Sc2Rh4Ag2B [I4/mmm] by r²SCAN+SOC => density of electronic states g(E) within roughly 0.2 eV on either side of the Fermi level 0.270 states/eV per atom
A15 Nb3Sn [Pm-3n], +1% biaxial strain in the (001) plane by LDA (VWN) => density of electronic states g(E) within roughly 0.2 eV on either side of the Fermi level 1.384 states/eV per atom
GaAl4NAs4 [Imm2] by LDA => density of electronic states g(E) within roughly 0.2 eV on either side of the Fermi level 0.017 states/eV per atom
Pt3AgCu4 [Pmm2] by HSE06 => density of electronic states g(E) within roughly 0.2 eV on either side of the Fermi level 0.321 states/eV per atom
Ni3AgIn2Bi [Cm] by r²SCAN => density of electronic states g(E) within roughly 0.2 eV on either side of the Fermi level 0.576 states/eV per atom
FeCo3Al4 [P4/mmm] by PBEsol => density of electronic states g(E) within roughly 0.2 eV on either side of the Fermi level 0.522 states/eV per atom, spin polarization around the Fermi energy -33.03 %, highest spin moment of any atom 0.339 μ_B
ordered Hf0.5Zr0.5Ag4 [C2/m] by r²SCAN => density of electronic states g(E) within roughly 0.2 eV on either side of the Fermi level 0.421 states/eV per atom, shear modulus (VRH average) 30.64 GPa, Young's modulus (Voigt–Reuss–Hill average) 84.11 GPa, Poisson's ratio from the Hill-averaged bulk and shear moduli 0.373, polycrystalline P-wave velocity 3.805 km/s, polycrystalline transverse sound velocity 1.714 km/s
MgLa3Mn [Pm-3m] by WC => density of electronic states g(E) within roughly 0.2 eV on either side of the Fermi level 1.227 states/eV per atom